Simulation summary

With r²SCAN, we obtain for MgPd$_2$Au$_2$ [No. 12] an interband imaginary permittivity ε″ at 0.5 eV of 83, an interband imaginary permittivity ε″ at 0.75 eV of 39, an interband imaginary permittivity ε″ at 1 eV of 24, an interband imaginary permittivity ε″ at 1.25 eV of 18, an interband imaginary permittivity ε″ at 1.5 eV of 16 and an interband imaginary permittivity ε″ at 2 eV of 15.

With r2SCAN+rVV10, we obtain for Ca$_2$SnBi$_4$ [No. 139] an interband imaginary permittivity ε″ at 3 eV of 4.8 and an interband imaginary permittivity ε″ at 5 eV of 5.9.

Calculations on HfTiCSe [No. 160] with r²SCAN yield an interband imaginary permittivity ε″ at 0.5 eV of 28, an interband imaginary permittivity ε″ at 0.75 eV of 39, an interband imaginary permittivity ε″ at 1 eV of 34, an interband imaginary permittivity ε″ at 1.25 eV of 23, an interband imaginary permittivity ε″ at 1.5 eV of 18 and an interband imaginary permittivity ε″ at 2 eV of 13.

With r²SCAN, we obtain for YAu4Ge2 [Cmmm] an interband imaginary permittivity ε″ at 0.5 eV of 42, an interband imaginary permittivity ε″ at 0.75 eV of 38, an interband imaginary permittivity ε″ at 1 eV of 33, an interband imaginary permittivity ε″ at 1.25 eV of 26, an interband imaginary permittivity ε″ at 1.5 eV of 17 and an interband imaginary permittivity ε″ at 2 eV of 16.

With r²SCAN, we obtain for Pd$_2$CuAu$_2$ [No. 12] an interband imaginary permittivity ε″ at 3 eV of 11 and an interband imaginary permittivity ε″ at 5 eV of 5.2.

With r2SCAN+rVV10, we obtain for ordered RuTe$_{1.5}$Se$_{0.5}$ [No. 6] an interband imaginary permittivity ε″ at 0.5 eV of 5.2, an interband imaginary permittivity ε″ at 0.75 eV of 8.6, an interband imaginary permittivity ε″ at 1 eV of 18, an interband imaginary permittivity ε″ at 1.25 eV of 26, an interband imaginary permittivity ε″ at 1.5 eV of 26 and an interband imaginary permittivity ε″ at 2 eV of 18.

With r²SCAN, we obtain for Ti$_5$NiPd$_4$ [No. 123] an interband imaginary permittivity ε″ at 3 eV of 14 and an interband imaginary permittivity ε″ at 5 eV of 11.

Calculations on Ca$_2$Au$_3$P [No. 25] with r²SCAN yield an interband imaginary permittivity ε″ at 3 eV of 10 and an interband imaginary permittivity ε″ at 5 eV of 5.3.

With r²SCAN, we obtain for NiZn6 [Cmcm] an interband imaginary permittivity ε″ at 0.5 eV of 66, an interband imaginary permittivity ε″ at 0.75 eV of 45, an interband imaginary permittivity ε″ at 1 eV of 56, an interband imaginary permittivity ε″ at 1.25 eV of 46, an interband imaginary permittivity ε″ at 1.5 eV of 32 and an interband imaginary permittivity ε″ at 2 eV of 24.

Calculations on Sc$_4$CoAu [No. 15] with r²SCAN yield an interband imaginary permittivity ε″ at 3 eV of 15 and an interband imaginary permittivity ε″ at 5 eV of 6.2.

With r²SCAN, we obtain for CoPdGe$_4$ [No. 166] an interband imaginary permittivity ε″ at 3 eV of 18 and an interband imaginary permittivity ε″ at 5 eV of 12.

With r²SCAN, we obtain for CaLa$_2$Cu [No. 99] an interband imaginary permittivity ε″ at 3 eV of 7.4 and an interband imaginary permittivity ε″ at 5 eV of 4.1.